Computed values

Compound	Symmetry	Case	Theory	Result
Li4TaBiNb2O12	R3	+1.5% uniaxial strain along [0001]	PBEsol	total energy per atom referenced to zero strain 1.500 meV per atom; uniaxial normal stress (compression negative) 2.983 GPa
CdSeMoO6	-	two-dimensional structure, +1.5% in-plane biaxial strain	LDA	total energy per atom referenced to zero strain 2.903 meV per atom; mean normal membrane stress (tension positive) 2.008 N/m
ZnBeSeTe	Pmm2, no. 25	(100)-plane biaxial strain: +3.6%	PET-MAD-S 1.6+D3(BJ) (machine-learned potential)	total energy per atom referenced to zero strain 10.25 meV per atom; mean in-plane normal stress in the tension-positive convention 1.870 GPa
Ti3TaSi4	Pmmm, no. 47	(100)-plane biaxial strain: -0.5%	PET-OMat-S (machine-learned potential)	total energy per atom referenced to zero strain 0.392 meV per atom; mean in-plane normal stress in the tension-positive convention -0.862 GPa